Computed values

[r2SCAN] low-density amorphous InGaZnO4 (5.53 g/cm³), O atom (bonded to 1 In, 2 Ga and 1 Zn; 3.91 Å from the defect) at an O vacancy (charge 0; the missing O was bonded to 2 In and 1 Zn; nearest metals In at 1.6 Å, In at 1.9 Å, Zn at 3.4 Å, Zn at 3.4 Å and Zn at 3.5 Å) (remark: not checked against measurements; a learned potential made the glass; with the core hole its sign may differ): O 1s binding energy shift without final-state effects, relative to the O average in the defect-free film = 0.15 eV, initial-state O 1s core-level shift (CLS) from the same atom's binding energy in the pristine structure = 0.21 eV